DFT results

IrLiO2 in No. 166
functional: MACE-MPA-0 (machine-learned potential)
formation energy: -1.13 eV/atom

Zn2HgMgTe4 in No. 115
functional: PBEsol+D3
lowest optical phonon at the zone centre (negative if imaginary): 19.96 cm⁻¹